Simulation summary

r²SCAN run on a-Zn₀.₂Sn₀.₂O₀.₆, interstitial cobalt atom, averaged over sites, Fermi level at the valence band maximum, referenced to fcc Co (remark: the same calculation in HSE06 failed its lab check; a learned potential made the glass) finished: ΔH_f of the defect, charge state +4 = -2.66 eV, ΔH_f of the defect, charge state +3 = -3.01 eV, ΔH_f of the defect, charge state +2 = -2.46 eV
r²SCAN run on a-Ti₀.₃₃₃₃O₀.₆₆₆₇, interstitial platinum atom, averaged over sites, Fermi level at the valence band maximum, referenced to fcc Pt (remark: the same calculation in HSE06 failed its lab check; a learned potential made the glass) finished: ΔH_f of the defect, charge state +4 = -3.61 eV, ΔH_f of the defect, charge state +3 = -2.73 eV, ΔH_f of the defect, charge state +2 = -1.86 eV, ΔH_f of the defect, charge state +1 = 0.73 eV, ΔH_f of the defect, charge state 0 = 2.52 eV, ΔH_f of the defect, charge state -1 = 5.44 eV